Simulation summary

CaPd2Y2 (P4/mbm, No. 127) was studied in r²SCAN, where its principal component of the electric field gradient at the calcium site equals 2.06 ×10²¹ V/m², its η of the EFG at Ca equals 0.00, its absolute value of the nuclear quadrupole coupling constant of calcium equals 2.03 MHz, its highest Ca NQR frequency equals 0.436 MHz, its principal component of the electric field gradient at the yttrium site equals 5.16 ×10²¹ V/m² and its η of the EFG at Y equals 0.07.
Sc4In3Ga (P4/mmm) was studied in r²SCAN, where its shear modulus equals 40.9 GPa, its Young's modulus E equals 104 GPa, its Poisson's ratio equals 0.27, its volumetric mass density equals 5.77 g/cm3, its bulk modulus −V(∂P/∂V) equals 74.1 GPa and its elastic anisotropy index Aᵁ equals 1.1.
Hf3Au2Al (Fd-3m) was studied in r²SCAN, where its elastic stiffness constant C11 equals 199 GPa, its elastic stiffness constant C12 equals 115 GPa and its elastic stiffness constant C44 equals 58.3 GPa.
Sc2PtIn8 (P4/mmm) was studied in r²SCAN, where its Sc-3d N(EF) per eV per Sc atom equals 0.64, its Pt-5d N(EF) per eV per Pt atom equals 0.19, its In-5s N(EF) per eV per In atom equals 0.10 and its In-5p N(EF) per eV per In atom equals 0.22.